We ran r2SCAN meta-GGA on the (100) surface of CaCoNiGe2 in I-4m2 (4.0 Å film) and found that its E_vac − E_F is 3.93 eV. When a Zr substitutional on Te in β-TeO₃ (substitution level 1/8) is calculated with DFT (PBEsol), the substitution energy E_sub is -3.86 eV. When a Mg substitutional on Ti in Be12 Ti1 in I4/mmm (substitution level 1/4) is calculated with r2SCAN meta-GGA, the a-axis lattice constant is 7.355 Å, the lattice constant c is 4.155 Å, the average nearest-neighbor distance at the 20-coordinate dopant site is 2.712 Å and the per-atom volume change ΔV/V_0 is 0.939 %. When a Fe substitutional on Hf in AlB2-type HfB₂ (substitution level 1/8) is calculated with r2SCAN+SOC, the maximum absolute m_orb over all atomic sites is 0.096 μ_B. We ran rMS-RPBEl on Bi4 O1 S3 Te2 in C222 and found that its near-Fermi-level density of states (DOS, window half-width ≈ 0.4 eV) is 0.398 states/eV per atom. When Hg2Zn3S4Se in I-4m2 is calculated with DFT (PBEsol), the m_h* (harmonic average over directions) is 0.177 m0, the shear modulus (VRH average) is 24.33 GPa, the isotropic Young's modulus in the Voigt–Reuss–Hill (VRH) scheme is 65.22 GPa, the second-order elastic constant C11 is 106.8 GPa and the second-order elastic constant C12 is 37.25 GPa. We ran r2SCAN+rVV10 on a Re substitutional on Mo in Mo2 S8 Ta1 Ti1 in P6̄m2 (substitution level 1/6) and found that its near-Fermi-level density of states (DOS, window half-width ≈ 0.4 eV) is 0.367 states/eV per atom, its spin polarization around the Fermi energy is -8.97 % and its maximum site-projected spin moment is 0.159 μ_B. When the (100) surface of Y2Ag2Sn in P4/mbm (15.2 Å film) is calculated with r2SCAN meta-GGA, the E_vac − E_F is 3.13 eV.